Calculations on KNb3O8 (Cmcm) with HSE06 (remark: the highest of several in any direction) yield a wavenumber of the LO mode at the zone centre of 1028 cm-1.
Calculations on Li2GeO3 (lithium metagermanate) (Cmc21) with BLYP (remark: the highest of several in any direction) yield a wavenumber of the LO mode at the zone centre of 835 cm-1.
With LDA, we obtain for tetragonal yttrium(III) phosphate (remark: the highest of several in any direction) a wavenumber of the LO mode at the zone centre of 1186 cm-1.
Calculations on ilmenite nickel titanium trioxide with r2SCAN+rVV10 (remark: the highest of several in any direction; with HSE06's ε∞) yield a wavenumber of the LO mode at the zone centre of 804 cm-1.
Calculations on wurtzite cadmium monosulfide (P63mc) with RPBE (remark: the highest of several in any direction) yield a wavenumber of the LO mode at the zone centre of 270 cm-1. Experimentally, it has a zone-centre LO phonon of 38 meV, or 306 cm⁻¹ (approximate value).
Calculations on cubic silicon diphosphate (Pa-3) with r2SCAN (remark: the highest of several) yield a wavenumber of the LO mode at the zone centre of 1346 cm-1.
With PBE+U, we obtain for wakefieldite (yttrium vanadate) (remark: the highest of several in any direction) a wavenumber of the LO mode at the zone centre of 928 cm-1.
Calculations on YbTe (Fm-3m) with MS2 (remark: the same as its TO mode, since it is a metal in this method) yield a wavenumber of the LO mode at the zone centre of 128 cm-1. In experiments on YbTe (Fm-3m), the zone-centre LO phonon is 145 cm⁻¹ (IR).